CuTiHf (001) surface [P4/nmm], 10.6 Å thick film
functional: v2-sregTM
workfunction: 4.2 eV

ZrTe3 (zirconium tritelluride) [P21/m], 2D slab, 1 ML
functional: rVV10
remark: doubtful
workfunction: 5.1 eV

marcasite-type nickel diselenide (001) surface, 7.3 Å thick film
functional: DFT (LDA)
workfunction: 4.9 eV

HfNb5C4 [C2/m], (100) surface, 19.9 Å film
functional: DFT-r2SCAN
workfunction: 4.2 eV

Sn2Ni3Sb2 (010) surface [Cm], 10.1 Å thick film
functional: GAM
workfunction: 4.3 eV

AlAgSr2 (010) surface [P21/m], 7.0 Å thick film
functional: DFT-PBEsol
workfunction: 2.8 eV

Sc2AsSe (11-20) surface [R-3m], 9.5 Å thick film
functional: DFT-PBEsol
workfunction: 3.5 eV

PtCoSr2O6 (100) surface [I4/m], 10.5 Å thick film
functional: DFT-PBEsol
workfunction: 5.1 eV

In2PSb (10-10) surface [P-3m1], 3.4 Å thick film
functional: DFT-PBEsol
workfunction: 4.5 eV

TiHf3Se8 [R-3m], 2D slab, 2L
functional: DFT (LDA)
workfunction: 5.6 eV

La2Ni2Sn [P4/mbm], (100) surface, 3.7 Å film
functional: DFT-PBEsol
workfunction: 2.4 eV

Ni5Ta (100) surface [Cmmm], 7.2 Å thick film
functional: vdW-DF3-opt1
workfunction: 4.9 eV